Simulation summary

With r2SCAN+rVV10 shifted to the HSE06 gap, we obtain for C5H12ClN3O2 [P21] a refractive index in the long-wavelength limit of 1.64, a high-frequency relative permittivity of 2.69, a n(589 nm) of 1.66, an optical anisotropy Δn in the long-wavelength limit of 0.127, a birefringence at 589 nm of 0.134 and a V_d of 55.